Simulation summary

According to HSE06@PBE, TaSbO5 (space group Cmcm) (6 GPa) has a theoretical minimum vertical band gap of 3.914 eV. At the LDA level, Ge4SeTe3 (space group C2/m) shows a theoretical minimum vertical band gap of 0.395 eV. According to HSE06, Bi6Se2Te7 (space group C2/m) has a theoretical minimum vertical band gap of 0.889 eV. According to GLLB-SC, MgZnHf2O6 (space group R3) ((0001) in-plane biaxial strain of -2.4%) has a theoretical minimum vertical band gap of 7.698 eV. At the r2SCAN+rVV10 level, W2MoSi6 (space group C222) (remark: doubtful: the gap is so narrow that the bands may be crossed or inverted) shows a theoretical minimum vertical band gap of 0.638 eV. According to optB88-vdW, Sn2SSe (space group Pmn2_1) (1.5 GPa) has a theoretical minimum vertical band gap of 0.871 eV. According to HSE06@PBE, Mo4Se3Te5 (space group P3m1) has a theoretical minimum vertical band gap of 1.268 eV. At the HSE06 level, a sheet of Ga2SeS shows a theoretical minimum vertical band gap of 3.402 eV.